formula  space group  case  theory  remark  volume [Å³ per atom]
tetragonal NbAg3  P4/nmm, tetragonal  -  LDA  -  16.6
Te2P2Se  C2/m  -  rVV10  -  25.6
trigonal SrPtSeO6  P312, trigonal  -  MACE-MPA-0 (machine-learned potential)  -  13.9
tetragonal Ga2AlN3  I-4m2, tetragonal  -1.6% uniaxial strain along [110]  r²SCAN  -  11.0
trigonal Ga2NAs  P3m1, trigonal  -0.5% biaxial strain in the (0001) plane  GGA-PBEsol  -  16.5
rhombohedral Sc2SnSe  R-3m, rhombohedral  -  r²SCAN  doubtful: it relaxed to a cell whose proportions differ from the given one's by over 8%  23.1
monoclinic Y3Zr3Sb5As  Cm, monoclinic  -  HSE12  -  25.9
In5PAs4  I-4m2  -1.2% biaxial strain in the (001) plane  GGA-PBEsol  -  27.3